According to a test of r2SCAN+U's magnetic order (no splitting calculated), Mn2HF3 (Cc) has a HSE06-calculated average altermagnetic (AM) splitting of opposite-spin bands of 0.000 eV. According to r2SCAN+rVV10, PbBi2O4 (I4/mmm) has an enthalpy of formation of -1.14 eV/atom. At the DFT-r2SCAN level, Rb2CoFeS4 (C2) shows a largest local moment of 3.25 μ_B, a saturation magnetization of 0.05 T, a magnitude of the spin polarisation P at the Fermi energy of 100 % and an energy of the lowest non-ferromagnetic order relative to the ferromagnetic state of -258 meV per magnetic atom. According to r2SCAN+rVV10, Fe4GeTe2 (R-3m) (remark: the magnetic order is undecided) has a largest local moment of 3.02 μ_B, a saturation magnetization of 0.00 T, a magnitude of the spin polarisation P at the Fermi energy of 0.0 % and an energy of the lowest non-ferromagnetic order relative to the ferromagnetic state of -1.8 meV per magnetic atom. At the DFT-r2SCAN level, YbAgAs (P-62m) shows a V/N of 20.9 Å³ per atom. At the DFT-HSE06 level, LiBaSeF (P4/nmm) shows a calculated E_gap of 4.13 eV. According to DFT-r2SCAN, GdFe4Be2Al6 (Immm) has a largest local moment of 7.11 μ_B, a saturation magnetization of 0.05 T, a magnitude of the spin polarisation P at the Fermi energy of 42 % and an energy of the lowest non-ferromagnetic order relative to the ferromagnetic state of -4 meV per magnetic atom. According to r2SCAN+U, Pb2Fe2O5 (I-4m2) has a theoretical density of 6.68 g/cm^3 and an energy above the lowest-energy combination of other phases of 74 meV per atom. Experiment gives Pb2Fe2O5 (tetragonal) a density of 8180 kg/m³. At the r2SCAN+rVV10 level, Mg2Al2Te2S3 (Imm2) shows a V/N of 26.0 Å³ per atom. At the DFT-PBE level, Cs3TeI (Pnma) shows a theoretical density of 3.74 g/cm^3, an energy above the lowest-energy combination of other phases of 34 meV per atom and a cohesive energy (E_coh) of 2.39 eV/atom. At the r2SCAN+rVV10 level, cubic perovskite AgMgF3 shows a theoretical density of 5.33 g/cm^3, an energy above the lowest-energy combination of other phases of 16 meV per atom and a cohesive energy (E_coh) of 4.31 eV/atom. According to r2SCAN+rVV10, P2O5 (R-3m) has a rigidity modulus of 68.5 GPa and an E-modulus of 163 GPa. In experiments on P2O5 (amorphous), the shear modulus is 12.1 GPa and the Young's modulus is 31.1 GPa.